Computed values

1. Sr4Mg3Al (P4/mmm), neutral Mg-on-Sr antisite (8-fold site), 32-atom cell: DFT-r2SCAN D(E) averaged from about 0.4 eV below to about 0.4 eV above EF 0.754 states/eV per atom
2. Ni7Sn8 (P2/m, no. 10): r2SCAN+rVV10 D(E) averaged from about 0.4 eV below to about 0.4 eV above EF 0.383 states/eV per atom
3. Cu3Au-type Pt3Sn: WC D(E) averaged from about 0.4 eV below to about 0.4 eV above EF 0.344 states/eV per atom
4. LaIr2Al3 (P6/mmm, no. 191): MVS D(E) averaged from about 0.4 eV below to about 0.4 eV above EF 0.484 states/eV per atom
5. Si3CGe2 (P3m1, no. 156), neutral Ge vacancy defect (site 1 of 2), 24-atom host supercell: GFN1-xTB (tight binding) D(E) averaged from about 0.4 eV below to about 0.4 eV above EF 0.289 states/eV per atom
6. In15GeN12As4 (Fmm2): DFT-HSE06 D(E) averaged from about 0.4 eV below to about 0.4 eV above EF 0.065 states/eV per atom
7. Pd3Au4 (Immm), neutral Pd vacancy (next to 9 Au and 3 Pd), 35-atom cell: TM D(E) averaged from about 0.4 eV below to about 0.4 eV above EF 0.687 states/eV per atom
8. Ca5Ge3O (Fmmm): DFT-HSE06 D(E) averaged from about 0.4 eV below to about 0.4 eV above EF 0.428 states/eV per atom